AgCrGe₂ (Amm2) by r²SCAN -> ρ_calc 6.71 g/cc, ΔE vs. competing phases 115 meV per atom, cohesive energy per atom 3.42 eV/atom, total density of states (TDOS) at EF 0.29 per eV per atom
RuNbO5 (P21/c) by r2SCAN+rVV10 -> maximum on-site magnetic moment 1.04 μ_B, saturation magnetisation μ_0M_s 0.00 T
BiFe2CrO6 (R3) by r2SCAN+U -> maximum on-site magnetic moment 3.90 μ_B, saturation magnetisation μ_0M_s 0.31 T, energy advantage of parallel spin alignment over the best alternative arrangement -162 meV per magnetic atom
TlSbTe2 (R-3m) by r2SCAN+rVV10 -> modulus of rigidity 17 GPa, modulus of elasticity in tension 43 GPa
tellurite (tellurium dioxide) by r²SCAN -> modulus of rigidity 17 GPa, modulus of elasticity in tension 42 GPa [lab value: TeO2 (amorphous): Young's modulus = 50.7 GPa (298 K, ultrasonic); TeO2 (paratellurite, P41212): shear modulus = 19 GPa (298 K, isotropic average)]
Al₂BCo₂Y (P4/mmm) by r²SCAN -> volume per atom 14.1 A^3/atom
Fe₂GeNb₄ (P6/mmm) by PBEsol -> modulus of rigidity 101 GPa, modulus of elasticity in tension 260 GPa
Mg₃O₅Ti (C2) by r²SCAN -> net magnetization 0.00 μ_B/atom